{"formula": "clean TiN(100)", "case": "reaction [C5H7O2]* + Ru(cymene)(chd) → [C5H7O2]Ru(cymene)* + chd (Ru(cymene)(chd) = (1,3-cyclohexadiene)(p-cymene)ruthenium) at a full inhibitor layer of acetylacetone (enol) (bound by Hacac → C5H7O2* + ½ H2; 3.4 per nm²), less one molecule per cell,, 1.78 nm² supercell", "xc": "r2SCAN+rVV10", "remark": "not checked against measurements; a spectator ligand has slipped on or left its metal", "overall energy change of reaction from isolated reactants to isolated products [eV]": 2.37}
{"formula": "aminated monoclinic HfO2(001), with 3.8 bridging NH2 and 3.8 bridging OH per nm²", "case": "reaction [C6H6N]* + MoO2Cl2 → Cl* + [C6H6N]MoO2Cl at a full inhibitor layer of aniline (bound by aniline + NH2* → C6H6N* + NH3; 3.8 per nm²), 1.06 nm² cell", "xc": "r2SCAN+rVV10", "remark": "not checked against measurements; the slab has a lower form", "reaction energy before product desorption, relative to the separated reactants [eV]": -0.39, "overall energy change of reaction from isolated reactants to isolated products [eV]": 0.68}
{"formula": "Ru(0001) + (2×2)-O_hcp at θ = 1/4", "case": "tricarbonyl(trimethylenemethane)ruthenium adsorbed on a full inhibitor layer of (dimethylamino)trimethylsilane (bound by SiMe3(NMe2) → SiC3H9* + C2H6N*; 1.1 per nm²), less one molecule per cell,, 1.76 nm² slab cell, gas phase at 10 Pa", "xc": "transition-state theory on optB88-vdW//r2SCAN+rVV10", "remark": "not checked against measurements; with estimated vibrations", "log10 θeq of the intact molecule at 250 °C, neglecting reactions": 0.0}
{"formula": "a-MoO₃ with 4.1 OH/nm² (Mo native oxide model)", "case": "reaction O-H* + Ru(tmm)(CO)3 → O-Ru(CO)3(tmm·H)* (Ru(tmm)(CO)3 = tricarbonyl(trimethylenemethane)ruthenium) at a full inhibitor layer of bis(dimethylamino)dimethylsilane (bound by SiMe2(NMe2)2 + H* → SiC4H12N* + C2H7N; 2.0 per nm²), 1.46 nm² supercell", "xc": "HSE06-D3(BJ)//r2SCAN+rVV10", "remark": "not checked against measurements; one patch of a glass that a learned potential made", "reaction energy before product desorption, relative to the separated reactants [eV]": 0.10}
{"formula": "bare Cu(111) surface", "case": "reaction Ru(tmm)(CO)3 → Ru(tmm)(CO)2* + CO* (Ru(tmm)(CO)3 = tricarbonyl(trimethylenemethane)ruthenium) at a full inhibitor layer of 1-hexyne (bound by BuCCH → C6H9* + ½ H2; 6.1 per nm²), 1.48 nm² slab cell, gas phase at 10 Pa", "xc": "transition-state theory on optB88-vdW//r2SCAN+rVV10", "remark": "not checked against measurements; a surface atom is drawn up, over an unknown barrier; from a constrained structure, not a true saddle; its electronic state is in doubt; with estimated vibrations", "base-10 logarithm of the unimolecular rate constant from the adsorbed state in s⁻¹ at 250 °C": -18.5, "log10 γ (γ = reaction probability per collision) at 250 °C": -33.5}
{"formula": "bare amorphous Al2O3", "case": "reaction HfCl4 → HfCl3* + Cl* at a full inhibitor layer of aniline (bound by aniline → C6H6N* + H*; 2.7 per nm²), 1.11 nm² cell, gas at 10 Pa", "xc": "transition-state theory on ωB97M-V//r2SCAN+rVV10", "remark": "not checked against measurements; one patch of a glass that a learned potential made; other bonds change too; the product can fall back, so it assumes a further step that takes 1 s; with estimated vibrations", "log10 of the net rate per site in s⁻¹ at 150 °C, ignoring competing reactions": -7.6, "log10 of the net rate per site in s⁻¹ at 250 °C, ignoring competing reactions": -6.6, "log10 of the net rate per site in s⁻¹ at 350 °C, ignoring competing reactions": -7.7}
{"formula": "amorphous SiO₂ surface bearing 4.1 OH groups per nm²", "case": "reaction O-H* + Ru(EtCp)2 → O-Ru(EtCp)* + EtCpH (Ru(EtCp)2 = bis(ethylcyclopentadienyl)ruthenium) at a full inhibitor layer of 2,2,6,6-tetramethyl-3,5-heptanedione (enol) (bound by Hthd + OH* → C11H19O2* + H2O; 1.4 per nm²), 1.45 nm² slab cell, gas phase at 10 Pa", "xc": "transition-state theory on r2SCAN+rVV10", "remark": "not checked against measurements; one patch of a glass that a learned potential made; the reference layer relaxed to a lower form; the slab has a lower form; with estimated vibrations", "log10(k_des/s⁻¹) of the gaseous product at 250 °C": 8.0, "log10 γ (γ = reaction probability per collision) at 250 °C": -31.2}
{"formula": "OH-covered wurtzite CoO(0001) (5.7 bridging OH/nm²) as a model for the native oxide on Co", "case": "reaction [C4H9O3P]* + MoCl5 → Cl* + [C4H9O3P]MoCl4* at a full inhibitor layer of butylphosphonic acid (bound by BuPO3H2 → PC4H10O3* + H*; 2.8 per nm²), less one molecule per cell,, 1.40 nm² slab cell, gas phase at 10 Pa", "xc": "transition-state theory on rev-vdW-DF2//r2SCAN+rVV10", "remark": "not checked against measurements; a lower path may exist; from a constrained structure, not a true saddle; its electronic state is in doubt; the reference layer relaxed to a lower form; the top may be a constrained point on the way into the layer; this method nearly closes the oxide's gap; with estimated vibrations", "base-10 logarithm of the unimolecular rate constant from the adsorbed state in s⁻¹ at 400 °C": 5.0}